Calculated properties

Ta2NbMoCo8 (P3m1), neutral Ta vacancy (next to 12 Co, 1 Mo and 3 Nb), 36-atom cell, from the pure elements | PBEsol | energy of formation: 3.06 eV
MgNi2In, (10-10) film, about 11 Å thick (on the ordered crystal's own axes), with Tl for the outermost In | r2SCAN | mean density of states in a window of roughly ±0.2 eV centred on EF: 0.652 states/eV per atom